Simulation summary

[DD-PBE0 on HSE06 geometries] HfO2 [Pca21], Ti on Hf's site, charge -1, spin 1/2, about C1 symmetry, nucleus: Ti with 7 O at 2.03 to 2.39 Å, part of the defect and with the most spin (remark: transition-metal guests' couplings missed their lab check; the electron may be partly the host's own; the orbital term is left out, and may be large): dipolar hyperfine constant T for ⁴⁷Ti (A∥ = a_iso + 2T) = 17.7 MHz
[PBEsol on HSE06 geometries] rutile (O2Ti), Ti-site W (WTi), charge 0, spin 1, about Cs symmetry, nucleus: Ti with 6 O at 1.99 to 2.06 Å, with the most spin (remark: hardly checked against measurements for such a metal; the orbital term is left out, and may be large): dipolar hyperfine constant T for ⁴⁷Ti (A∥ = a_iso + 2T) = 3.42 MHz